Simulation summary

r²SCAN predicts that Ag$_{3}$InF$_{6}$ (silver indium fluoride) in R$\bar{3}$c has a nearest-neighbour bond length d(In–F) of 2.08 Å and a nearest-neighbour bond length d(Ag–F) of 2.39 Å. r²SCAN predicts that the Ba-Sr-Ga compound Ba$_{2}$SrGa$_{2}$ in P$\bar{3}$m1 has a −Re(ε)/Im(ε) at a wavelength of 633 nm of 0.46, a solar absorptance at zero transmittance of 43 %, a fraction of daylight transmitted by a 10-nm-thick film of 35 %, a width of the hyperbolic region of 0.00 eV and an average interband ε₂ between 800 and 2500 nm of 30. r²SCAN predicts that the Ca-Y-Rh compound Ca$_{3}$YRh$_{8}$ in R3m has a Drude plasma frequency of 4.56 eV, a root-mean-square Fermi velocity of 3.91 ×10⁵ m/s, an electrical resistivity times electron MFP of 10.3 ×10⁻¹⁶ Ω m², a minimum plasma energy ħω_p of 4.46 eV, a maximum Drude plasma frequency of 4.61 eV and a resistivity–mean free path product along the best axis of 10.0 ×10⁻¹⁶ Ω m². r²SCAN gives the Sr-Zn-Al compound SrZn$_{3}$Al$_{2}$ in Cmcm a ⟨q$_{Bader}$⟩(Sr) of 1.34 e, a ⟨q$_{Bader}$⟩(Zn) of -0.95 e and a ⟨q$_{Bader}$⟩(Al) of 0.75 e. r²SCAN gives the Ca-Hg compound CaHg$_{2}$ in P6/mmm a L* value of 83, a color coordinate a* of 8, a colour coordinate b* of 9 and a CIELAB chroma of 12. r²SCAN gives NiIr4In5 in P4/mmm a Drude plasma frequency of 5.26 eV, a root-mean-square Fermi velocity of 6.85 ×10⁵ m/s, an electrical resistivity times electron MFP of 13.6 ×10⁻¹⁶ Ω m², a minimum plasma energy ħω_p of 4.96 eV, a maximum Drude plasma frequency of 5.82 eV and a resistivity–mean free path product along the best axis of 11.4 ×10⁻¹⁶ Ω m². r²SCAN gives Ca2RuZn6 in P-3m1 a real part of the dielectric constant at a wavelength of 633 nm of -9.4 and an imaginary permittivity ε″ at 633 nm of 22. r²SCAN gives zirconium monosulfide (ZrS) in P6$_{3}$/mmc a Zr-4d N(E$_{F}$) per eV per Zr atom of 0.74 and a S-3p N(E$_{F}$) per eV per S atom of 0.048. r²SCAN gives Sc5TaRu6 in Cmmm a nearest-neighbour bond length d(Ta–Ru) of 2.69 Å and a nearest-neighbour bond length d(Sc–Ru) of 2.73 Å. r²SCAN predicts that the Ca-Pt-Cu compound Ca$_{2}$PtCu$_{2}$ in Immm has a stiffness matrix element C$_{44}$ of 23.2 GPa, a stiffness matrix element C$_{55}$ of 7.8 GPa and a stiffness matrix element C$_{66}$ of 49.9 GPa. r²SCAN predicts that the Y-Pd-Ag-Sn compound Y$_{2}$Pd$_{3}$AgSn$_{4}$ in P$\bar{4}$m2 has a stiffness matrix element C$_{11}$ of 123 GPa, a stiffness matrix element C$_{12}$ of 72.3 GPa, a stiffness matrix element C$_{13}$ of 94.5 GPa, a stiffness matrix element C$_{33}$ of 135 GPa, a stiffness matrix element C$_{44}$ of 23.9 GPa and a stiffness matrix element C$_{66}$ of 32.4 GPa. r²SCAN gives MgNi$_{4}$Si$_{6}$ (magnesium nickel silicide) in I$\bar{4}$2m a nearest-neighbour bond length d(Ni–Si) of 2.24 Å and a nearest-neighbour bond length d(Mg–Ni) of 2.67 Å. r²SCAN + SOC gives AgVCl5 in C2/c a V orbital magnetic moment (spin quantization axis along [0.15 0 1]) of -0.008 μ_B and a V orbital moment for magnetization along the b axis of -0.012 μ_B. r²SCAN predicts that Ba2PdPt3Al4 in P-4m2 has a n(Al 3p) per atom summed over filled states of 2.2 and a normalized first moment of the occupied Al 3p projected density of states about E$_{F}$ of -3.21 eV. r²SCAN gives Mg$_{5}$Ga$_{4}$Ge (magnesium gallium germanide) in P4/mmm a stiffness matrix element C$_{11}$ of 84.0 GPa, a stiffness matrix element C$_{12}$ of 30.5 GPa, a stiffness matrix element C$_{13}$ of 43.7 GPa, a stiffness matrix element C$_{33}$ of 98.7 GPa, a stiffness matrix element C$_{44}$ of 21.6 GPa and a stiffness matrix element C$_{66}$ of 29.0 GPa. r²SCAN gives LaMo2B6 in Immm a real part of the dielectric constant at a wavelength of 633 nm of -4.0 and an imaginary permittivity ε″ at 633 nm of 16.